Crystal, Space group, Case, Method, Remark, Result
potassium metaniobate, "Pm-3m, no. 221", -, r2SCAN, -, computed minimum vertical band gap 2.623 eV
In4Au, "Ccce, no. 68", "biaxial ε∥ = +2%, (010) plane", r2SCAN, doubtful, E_strain 4.000 meV atom⁻¹
Ba2CuTe3, P-6, at 4 GPa, PBEsol, doubtful, N(EF) 1.401 states/eV per atom
CoIr2Ru3, "C2/m, no. 12", -, PBE, -, average DOS within approximately ±0.2 eV of the Fermi level 1.036 states/eV per atom; spin polarization near the Fermi level -1.05 %; largest atomic spin magnetic moment 0.685 μ_B